Simulation summary

Q: What does HISS give for an O vacancy in amorphous In-Ga-Zn oxide (In:Ga:Zn = 4:2:3) (Fermi level at the conduction band minimum, against ½O2) (remark: a learned potential made the glass; not checked against measurements)?
A: The standard deviation over samples of the lowest formation energy plus long-range migration barrier (charge +2) is 0.18 eV.

Q: What does HISS give for V_O defect in amorphous In-Ga-Zn oxide, In/Ga/Zn = 5/1/6 (Fermi level at the conduction band minimum, against ½O2) (remark: a learned potential made the glass; not checked against measurements)?
A: The standard deviation over samples of the lowest formation energy plus long-range migration barrier (charge +2) is 0.31 eV.